Simulation summary

[GGA-PBEsol] HfNb2WN2 (P4mm), neutral niobium vacancy (VNb) (site 1 of 2), 24-atom supercell: density of electronic states g(E) within roughly 0.4 eV on either side of the Fermi level = 0.602 states/eV per atom